First-principles data

DFT-r2SCAN gives a Zn atom (bonded to 4 O; 3.59 Å from the defect) at interstitial H (charge -1; as H on metal; nearest metals Zn at 1.6 Å, Zn at 1.7 Å, Ga at 2.7 Å, Zn at 3.1 Å and In at 3.1 Å) in low-density amorphous InGaZnO₄ (5.24 g/cm³) (remark: not checked against measurements; a learned potential made the glass; usually not the lowest form at this charge; without the cell's charged background, about 0.2 eV higher per unit of positive charge; with the core hole its sign may differ) an initial-state ΔBE(Zn 1s) vs. the Zn mean in the defect-free film of -0.22 eV and a Zn 1s binding energy shift in the initial-state approximation, relative to the same atom without the defect of -0.05 eV.